First-principles data

[PBEsol+D3(BJ)] AlPS2Se2 in P1: electron effective mass = 0.83 electron masses
[rMS-RPBEl] C₁₀H₆B₂F₄N₄ in C2/m, no. 12, under an applied pressure of 2 GPa: electron effective mass = 3.38 electron masses
[PBEsol] YbAsO4 in I41/amd, +3% uniaxial strain along [001], other dimensions held: electron effective mass = 0.41 electron masses
[mTASK] Ge2 Hf2 Ni1 Pt1 in R3m, no. 160, using the Ti₂PtNiGe₂ cell parameters: electron effective mass = 0.70 electron masses
[r2SCAN-L] Ba3 O9 Ti2 Zr1 in Amm2, no. 38 (remark: doubtful: the result may have an error that comes from the set-up or the analysis): electron effective mass = 0.73 electron masses
[LDA] C4 Cu2 K1 Rb1 in P4̄m2, no. 115, under an applied pressure of 6 GPa: electron effective mass = 0.27 electron masses
[HSE06] β-TaNO in P21/c, at 5 GPa: electron effective mass = 0.82 electron masses
[SCAN] S3 Sb4 Se3, nanosheet, +1% in-plane biaxial strain: electron effective mass = 0.21 electron masses
[rev-vdW-DF2] Se5 Te3 W4 in P3m1, no. 156, under biaxial strain of -1% in the (0001) plane (remark: doubtful: the gap is so narrow that the bands may be inverted): electron effective mass = 0.49 electron masses
[AK13] C₂H₁₀BN in P2₁/c, no. 14, under an applied pressure of 3 GPa: electron effective mass = 1.28 electron masses
[PBEsol] SiO₂ (silica) in Cc, no. 9, under biaxial strain of -0.75% in the (001) plane: electron effective mass = 0.55 electron masses; vs experimental value: SiO2 (amorphous): electron mass 0.5 m_e (film, tunnelling effective mass, thermally grown thin oxide, Fowler-Nordheim tunnelling)
[r²SCAN] La2 Mg1 O5 Pb1 in Immm, no. 71: electron effective mass = 0.47 electron masses
[r²SCAN] O6 P2 W1 in C2/m, no. 12 (remark: doubtful): electron effective mass = 0.84 electron masses
[r²SCAN] nickel orthosilicate spinel, +3% equibiaxial strain in (001), other strain components zero (remark: doubtful): electron effective mass = 1.36 electron masses
[LDA] SiGeS4 in I-4: electron effective mass = 1.05 electron masses
[PBEsol] anti-K2NiF4-type Ca₄As₂O, under biaxial strain of +0.75% in the (100) plane: electron effective mass = 0.26 electron masses
[LDA (VWN)] SiSe₂ (silicon diselenide) in P3̄m1, no. 164, under biaxial strain of +1.5% in the (0001) plane: electron effective mass = 0.31 electron masses
[LDA] Al4 C1 F6 O1 in R3m, no. 160 (remark: doubtful): electron effective mass = 2.50 electron masses
[LDA] C18H10F3NO6S4 in P-1, at 1 GPa: electron effective mass = 5.96 electron masses
[LDA] Al1 B2 Bi1 O6 in C2, no. 5, +2.25% shear deformation between [100] and [010]: electron effective mass = 0.84 electron masses
[PBEsol] In3 N5 Sc2 in C2/m, no. 12, uniaxial [001] strain of +1%: electron effective mass = 0.18 electron masses
[optB88-vdW] As₂S₅ (arsenic pentasulfide) in C2/m, no. 12: electron effective mass = 0.32 electron masses
[r2SCAN+D3(BJ)-ATM] C₈H₇BrSe₂ in P1̄, no. 2: electron effective mass = 2.32 electron masses
[r²SCAN] Ba1 O4 Ru1 in I4₁/a, no. 88 (remark: not the ground state): electron effective mass = 1.97 electron masses